Simulation summary

PBEsol gives the (10-10) surface plane of 4H-Ge (13.9 Å film, hydrogen-capped) an ionization potential (IP) of 4.25 eV. As measured, undoped Si3N4 (amorphous) has a band gap of 5.0 eV (stoichiometric). PBE gives C on the N site (C<sub>N</sub>) in willemite-II Si<sub>3</sub>N<sub>4</sub> (1 in 16) a computed largest E<sub>g</sub> near the Fermi energy of 2.404 eV. PBEsol predicts that the (010) surface plane of Ta<sub>3</sub>CN<sub>2</sub> (Cm) (5.9 Å film) has a mean nearest-neighbor separation of 2.089 angstrom, a height difference between the highest and lowest nuclei in the film of 4.264 angstrom and a smallest interatomic separation of 2.006 angstrom. optB88-vdW gives the (11-20) surface plane of MgZr (R-3m) (6.1 Å film) (remark: doubtful: it includes the strain energy of another functional's geometry) a surface formation energy of 1.36 J/m². HSE06 gives Ta<sub>2</sub>NbN<sub>3</sub> (R32) a computed E<sub>gap</sub> (HOMO-LUMO) of 0.000 eV. PBEsol gives Mg on the Al site (Mg<sub>Al</sub>) in w-AlN (under -0.5% of biaxial strain in the (0001) plane, 1 in 18) (remark: doubtful) a M<sub>tot</sub> per cell of 0.926 μ_B. PBEsol predicts that the (001) surface plane of SrZrO<sub>3</sub> (Pnma) (8.6 Å film) has a conduction band minimum below the vacuum level of 2.28 eV. PBEsol predicts that In2PSb (Cm) has a cell volume per atom of 29.8 Å^3/atom. HSE06@PBE predicts that the (110) surface of Al2PAs (Pmn21) (13.6 Å film) has an ionization potential (IP) of 5.90 eV. PBE predicts that a neutral missing Ti atom (V<sub>Ti</sub>) (site 2 of 2) in HfTi<sub>2</sub>NbN<sub>4</sub> (Pmm2) (32-atom cell) has an electronic DOS in a window of about ±0.4 eV centered on the Fermi energy of 0.344 states/eV per atom. PBE gives the (001) surface plane of Ta<sub>2</sub>NbGe<sub>6</sub> (C222) (20.4 Å film) an electronic DOS in a window of about ±0.2 eV centered on the Fermi energy of 0.571 states/eV per atom. WC gives a (001) film of PtCu<sub>4</sub> (about 13 Å thick ({110} on the underlying cubic axes), with Ni for the outermost Cu) an electronic DOS in a window of about ±0.2 eV centered on the Fermi energy of 1.038 states/eV per atom, a DOS spin polarization near E<sub>F</sub> of -57.31 % and a largest local spin magnetic moment μ<sub>spin</sub> of 0.628 μ_B. PBEsol gives the (100) surface of Ca4Bi2O (I4/mmm) (7.1 Å film) a surface formation energy of 0.95 J/m². PBE gives Pd on the Ni site (Pd<sub>Ni</sub>) in MoNiSi (F-43m) (1 in 8) an electronic DOS in a window of about ±0.4 eV centered on the Fermi energy of 0.945 states/eV per atom, a M<sub>tot</sub> per cell of 0.003 μ_B and a largest local spin magnetic moment μ<sub>spin</sub> of 0.001 μ_B. PBEsol predicts that the (001) surface plane of CaMgH<sub>4</sub> (P2<sub>1</sub>/m) (12.0 Å film) has a conduction band minimum below the vacuum level of 2.12 eV. MACE-MPA-0 (machine-learned potential) gives MgInAl<sub>10</sub> (C2/m) a heat of formation of 0.06 eV per atom.